First-principles data

Formula & Symmetry & Case & Theory & Remark & Result \\
\hline
LiCu5B12O24 & I-4 & neutral O vacancy & DFT-r2SCAN & - & change in net magnetic moment per vacancy 2 Bohr magnetons \\
chalcopyrite As$_2$CdSn (110) & #122 & - & the study of adsorption in HSE06 (starting from r2SCAN+rVV10's structures) & - & DFT-HSE06 adsorption energy of atomic oxygen 1.41 eV; DFT-HSE06 adsorption energy of atomic sulfur 0.19 eV; HSE06 adsorption energy difference ΔE_O* − ΔE_S* 1.22 eV \\
Fe3GaSi2 & P6/mmm & - & DFT-PBEsol & - & formation energy per atom -0.38 eV atom⁻¹ \\
GdO$_8$RbW$_2$ & #15 & - & r2SCAN+U & - & formation energy per atom -2.70 eV atom⁻¹ \\
Dy$_2$Rh$_3$Si (01$\bar{1}$5) & #166 & - & DFT-r2SCAN & - & specific surface energy 1.77 J/m^2 \\
AsInSe (001) & #12 & - & r2SCAN+rVV10 & - & E$_{vac}$ − E$_F$ 5.24 eV \\
Ru$_2$TaZr & #123 & - & DFT-r2SCAN & the magnetic order is undecided & net magnetization 0.10 μB/atom \\
Ag$_3$SnTe$_4$ & #121 & - & DFT-r2SCAN & - & net magnetization 0.00 μB/atom \\
Ga$_2$SeSi (110) & #122 & - & HSE06, as a correction to r2SCAN+rVV10 & about 0.5 eV less on a face of like energy & HSE06 ionization potential 5.37 eV; E$_{vac}$ − E$_{CBM}$ (HSE06, most stable face) 3.57 eV \\
Al$_2$O$_7$Si$_2$ & #15 & interstitial magnesium & the study of a defect (r2SCAN, against HSE06's band edges) & - & defect formation energy at mid-gap under the most favorable growth conditions 1.65 eV; energy to form the interstitial from its elemental reservoir at a mid-gap Fermi level -0.11 eV \\
AlBaLa$_3$MgO$_8$ & #38 & - & DFT-r2SCAN & - & formation energy per atom -3.41 eV atom⁻¹ \\
Ni$_2$Os & #71 & - & DFT-r2SCAN & - & formation energy per atom 0.17 eV atom⁻¹ \\
AgPb2 & I4/mcm & no spin & DFT-r2SCAN & - & formation energy per atom 0.02 eV atom⁻¹ \\
DySbZr & #139 & - & DFT-r2SCAN & - & elongation of the Wulff shape 1; flatness of the equilibrium crystal shape 1.273; Wulff area ratio A$_{hkl}$/A$_{total}$ for the dominant form 51 %; mean surface energy of the equilibrium morphology 1.11 J/m^2; energy of formation for a particle 5 nanometres in size -0.704 eV atom⁻¹; sphericity of the equilibrium crystal shape 0.91 \\
MgZnSn & F-43m & (110) surface & BEEF-vdW, on RPBE's structures & relaxed again to a volume 8% larger than its try's & BEEF-vdW hydrogen adsorption energy E$_{ads}$ 0.02 eV; E$_{ads}$ of CO (BEEF-vdW) -0.34 eV; ΔE_H* − ΔE_CO* (BEEF-vdW) 0.35 eV \\
HgBeS2 & I-42d & - & DFT-HSE06 & - & formation energy per atom -0.68 eV atom⁻¹ \\
O$_8$Sb$_2$Sr$_3$ (10$\bar{1}$1) & #166 & - & DFT-r2SCAN & perhaps lowered by a distortion & specific surface energy 0.62 J/m^2 \\
AsHfSe (010) & #71 & - & r2SCAN+rVV10 & - & specific surface energy 0.88 J/m^2 \\
orthorhombic O$_4$SnW & - & - & r2SCAN+rVV10 & - & electron DOS mass 3.74 m_0; hole DOS mass 4.46 m_0; minimum energy separation to the next conduction band for states near the CBM 0.00 eV; smallest principal value of the conduction-band effective mass tensor 0.85 m_0; heaviest principal electron mass 17.27 m_0; energy separation between the CBM and the opposite-spin conduction band edge 0.00 eV \\
KV2Te3 & R-3m & (01-18) surface & r2SCAN+rVV10 & - & E$_{vac}$ − E$_F$ 4.15 eV \\
AgAlCd$_2$Se$_4$ & #121 & aluminum antisite on the cadmium site & the study of a defect (r2SCAN, against HSE06's band edges) & - & defect formation energy at mid-gap under the most favorable growth conditions 0.10 eV \\
Bi$_4$La$_2$O$_9$ & #5 & - & DFT-r2SCAN & - & net magnetization 0.00 μB/atom \\
sylvanite AgAuTe$_4$ (010) & - & slab: large & RPBE & relaxed again to a b axis 8% longer than its try's & DFT (RPBE) adsorption energy for O* 1.934 eV; energy of adsorption of OOH (GGA-RPBE) 4.52 eV; O adsorption energy minus OOH adsorption energy (RPBE) -2.58 eV \\
Zr5Ge3B & P63/mcm & (11-20) surface & DFT-r2SCAN & - & E$_{vac}$ − E$_F$ 4.19 eV \\
Au$_4$Cu$_3$In & #139 & - & DFT-r2SCAN & - & V/N 15.7 A^3/atom \\
Ca$_2$S$_4$Si (201) & #62 & - & DFT-r2SCAN & - & specific surface energy 0.58 J/m^2 \\
CaO$_{10}$S$_3$ & #14 & - & DFT-HSE06 & - & calculated bandgap 7.28 eV \\
Ag$_2$CdS$_3$SiTe & #8 & silicon antisite on the sulfur site & the study of a defect (r2SCAN, against HSE06's band edges) & - & defect formation energy at mid-gap under the most favorable growth conditions 1.90 eV \\
Ca$_2$P$_2$S$_6$ & #14 & - & DFT-HSE06 & - & calculated bandgap 4.23 eV \\
beta-CrO$_4$Sr$_2$ (100) & - & on: cation & r2SCAN+U & - & NH$_3$ adsorption energy at a metal or metalloid cation site -0.94 eV \\
sodalite-type Al$_6$Cd$_4$O$_{12}$Te & - & - & r2SCAN+rVV10 & - & V/N 15.6 A^3/atom \\
orthorhombic Al$_2$O$_{12}$W$_3$ & - & - & DFT-r2SCAN & - & net magnetization 0.00 μB/atom \\